First-principles data

SiO₂(101) (α-cristobalite, single SiOH: 4.9 nm⁻²), C atom (in C3H8O2V; bonded to H, O and 2 C) of the adsorbed product of the step O-VO(OiPr)2* → O-VHO(OiPr)* + Me2C=O (earlier: VO(OiPr)3 binds at O-H and loses OiPr as iPrOH), coverage 0.61 × 10¹⁴ cm⁻² | HSE06 ΔSCF on r²SCAN+rVV10 geometries (remark: not checked against measurements; the product may have lower forms) | core-level C 1s binding-energy shift (relative to C bonded to H, O and 2 C in gaseous VO(OiPr)3): 0.22 eV
ZrO₂(1̄11) (monoclinic, clean surface), C atom (in C3H9Si; bonded to 3 H and Si; one of 3 alike) of reacted SiMe3F (split into C3H9Si (on O) and F (on Zr)), coverage 0.75 × 10¹⁴ cm⁻² | PBEsol ΔSCF on r²SCAN+rVV10 geometries (remark: not checked against measurements; other products may be lower) | core-level C 1s binding-energy shift (relative to C bonded to 3 H and Si in gaseous SiMe3F): -0.98 eV
amorphous Al₂O₃ with 7.2 OH groups/nm², C atom (in C2H6In; bonded to 3 H and In; C-In 2.14 Å) of the adsorbed product of the step O-H* + InMe3 → O-InMe2* + CH4, coverage 0.90 × 10¹⁴ cm⁻² | r²SCAN ΔSCF on r²SCAN+rVV10 geometries (remark: not checked against measurements; one small patch, and a learned potential made the glass; the surface is metastable, as it has a lower form; the product may have lower forms) | core-level C 1s binding-energy shift (relative to C bonded to 3 H and In in gaseous InMe3): -0.53 eV | initial-state part of the C 1s shift (relative to C bonded to 3 H and In in gaseous InMe3): 0.39 eV | final-state (screening) part of the C 1s shift (relative to C bonded to 3 H and In in gaseous InMe3): -0.92 eV
clean Mo(110) surface, C atom (bonded to 2 H and 2 C; C-C 1.53 to 1.54 Å) of intact adsorbed BuPO3H2, coverage 0.65 × 10¹⁴ cm⁻² | PBEsol ΔSCF on r²SCAN+rVV10 geometries (remark: not checked against measurements) | core-level C 1s binding-energy shift (relative to C bonded to 2 H and 2 C in gaseous BuPO3H2, 1.52 and 1.53 Å from its heavy neighbours, after adding the adsorbate-free surface's work function): -0.31 eV
OH/H-terminated Ge(100)-(2×1) (one of each per dimer, all OH on the same side of the dimer row), C atom (in C5H2F6O2; bonded to 2 C and O) of reacted hexafluoroacetylacetone (enol) (turned into C5H3F6O3 (with OH from the slab, on Ge)), coverage 0.78 × 10¹⁴ cm⁻² | PBEsol ΔSCF on r²SCAN+rVV10 geometries (remark: not checked against measurements; other products may be lower; less sure, as electrons probably drifted into a level that the hole pulls down) | core-level C 1s binding-energy shift (relative to C bonded to O and 2 C in gaseous Hhfac, 1.31, 1.36 and 1.52 Å from its heavy neighbours): -2.55 eV
sphalerite-type ZnS(110) with one H₂S for each top-layer Zn, one third of them dissociated into SH and H, C atom (in C6H7N; bonded to 2 C and N) of reacted aniline (bonded to the surface, from which H2S came loose), coverage 0.82 × 10¹⁴ cm⁻² | PBEsol ΔSCF on r²SCAN+rVV10 geometries (remark: not checked against measurements; the surface is metastable, as it has a lower form; other products may be lower) | core-level C 1s binding-energy shift (relative to C bonded to N and 2 C in gaseous aniline): -0.80 eV
(2×2)-O_hcp/Ru(0001) at θ_O = 0.25, C atom (bonded to 3 H and C; one of 6 alike) of intact adsorbed 2,2,6,6-tetramethyl-3,5-heptanedione (enol), coverage 0.57 × 10¹⁴ cm⁻² | PBEsol ΔSCF on r²SCAN+rVV10 geometries (remark: not checked against measurements) | core-level C 1s binding-energy shift (relative to C bonded to 3 H and C in gaseous Hthd, a mean over 6 such atoms, after adding the adsorbate-free surface's work function): -0.33 eV
bare, unpassivated (111) Cu₂O, C atom (in C4H10Al; bonded to 2 H, C and Al; one of 2 alike) of reacted AlEt3 (split into C4H10Al (on Cu and O) and C2H5O (with O from the slab, with no bond to the surface)), coverage 0.81 × 10¹⁴ cm⁻² | HSE06 ΔSCF on r²SCAN+rVV10 geometries (remark: not checked against measurements; another termination may be more stable; the surface is metastable, as it has a lower form; other products may be lower) | core-level C 1s binding-energy shift (relative to C bonded to 2 H, C and Al in gaseous AlEt3): -0.24 eV